H2Mg2SiO5 [Imm2, orthorhombic] | GGA-PBEsol | hole effective mass m_h* harmonically averaged over directions: 6.708 m₀
PbSnHf2O6 [P4/mmm, tetragonal] | GGA-PBE (remark: doubtful) | hole effective mass m_h* harmonically averaged over directions: 0.433 m₀